| crystal | space group | system | method | maximum displacement of a host atom from its unrelaxed position [Å] |
|---|---|---|---|---|
| Pt2CuAl intermetallic | P4/mmm | neutral point defect He_{i}, 32-atom cell | DFT (r2SCAN) | 0.531 |
| Hg2AsCl2 | C2/m | neutral point defect As_{i}, 40-atom cell | DFT (r2SCAN) | 1.646 |
| Y3Pd8Cu intermetallic | Cm | neutral point defect C_{i}, 36-atom cell | DFT (r2SCAN) | 0.595 |
| AlGa3N3P | Pm | neutral point defect V_{Ga} (site 3 of 3), 32-atom cell | DFT (r2SCAN) | 0.550 |
| Ta4V3 intermetallic | P6/mmm | neutral point defect Ta_{V}, 28-atom cell | DFT (r2SCAN) | 0.066 |
| barium indate (Ba2In2O5) | Pmm2 | neutral point defect V_{O} (site 2 of 4), 36-atom cell | DFT (r2SCAN) | 0.201 |
| sodium calcium zinc oxide Na2CaZn2O4 | C2/m | neutral point defect Zn_{i}, 27-atom cell | DFT (r2SCAN) | 1.055 |
| yttrium silicide Y5Si3 | I4/mcm | neutral point defect N_{i}, 32-atom cell | DFT (r2SCAN) | 0.135 |
| TaRuPtPd intermetallic | Pmmm | neutral point defect O_{i}, 32-atom cell | DFT (r2SCAN) | 0.231 |
| yttrium iron oxide YFe2O4 | C2/m | neutral point defect Fe_{i}, 28-atom cell | DFT (r2SCAN) | 0.398 |
| BaLaCuS2Se | Cmcm | neutral S interstitial, 36-atom cell | DFT (r2SCAN) | 0.457 |
| chromium sulfide chloride (CrSCl) | Pmmn | neutral point defect S_{i}, 24-atom cell | r2SCAN+rVV10 | 0.470 |
| La2Pd3NiGa2 intermetallic | P3m1 | neutral point defect Pd_{i}, 32-atom cell | DFT (r2SCAN) | 2.992 |
| vanadium carbide V3C2 | R-3c | neutral point defect H_{i}, 40-atom cell | DFT (r2SCAN) | 0.061 |
| Cd4Se3Te | Amm2 | neutral Se interstitial, 32-atom cell | DFT (r2SCAN) | 1.220 |
| Ga2Al4P3Sb3 | Pm | neutral P interstitial, 48-atom cell | DFT (r2SCAN) | 1.311 |
| yttrium scandium indium nitride YSc2InN4 | Pmmm | neutral point defect Ar_{i}, 32-atom cell | DFT (r2SCAN) | 0.590 |
| Ni2SrAs2O8 | R-3 | neutral point defect V_{O} (4-fold site), 52-atom cell | DFT (r2SCAN) | 0.214 |
| NiAs-type magnesium selenide | - | neutral point defect Se_{i}, 36-atom cell | DFT (r2SCAN) | 1.178 |
| nickel gold telluride NiAuTe4 | P2/m | neutral point defect V_{Te} (4-fold site), 24-atom cell | DFT (r2SCAN) | 0.372 |
| calcium platinum boride CaPt3B | P-31m | neutral point defect Ca_{i}, 30-atom cell | DFT (r2SCAN) | 1.501 |
| Pd2InF8 | C2/m | neutral H interstitial, 33-atom cell | DFT (r2SCAN) | 0.387 |
| HfZr2Pt4Sb4 | I-42m | neutral Hf interstitial, 33-atom cell | DFT (r2SCAN) | 0.396 |
| SrNiCu2 intermetallic | R3m | neutral point defect C_{i}, 32-atom cell | DFT (r2SCAN) | 0.661 |
| lanthanum copper aluminum silicide La3CuAl3Si2 | P31m | neutral point defect Cu_{i}, 27-atom cell | DFT (r2SCAN) | 0.531 |
| Y2Pd2Al intermetallic | P4/mbm | neutral point defect H_{i}, 30-atom cell | DFT (r2SCAN) | 0.120 |
| magnesium iron oxide Mg2FeO4 | Fddd | neutral point defect O_{i}, 28-atom cell | DFT (r2SCAN) | 0.563 |
| lanthanum yttrium selenide LaY4Se5 | R-3m | neutral point defect H_{i}, 30-atom cell | DFT (r2SCAN) | 0.191 |
| ZnMnSr2O2S2 | Cm | neutral point defect V_{Zn}, 32-atom cell | DFT (r2SCAN) | 1.499 |
| hafnium antimonide Hf5Sb3 | Fmmm | neutral point defect Hf_{i}, 32-atom cell | DFT (r2SCAN) | 1.045 |
| zirconium tantalum carbide Zr3Ta5C8 | Cm | neutral point defect O_{i}, 48-atom cell | DFT (r2SCAN) | 0.272 |
| Pb7S3Se4 | Cm | neutral point defect Pb_{i}, 42-atom cell | DFT (r2SCAN) | 1.452 |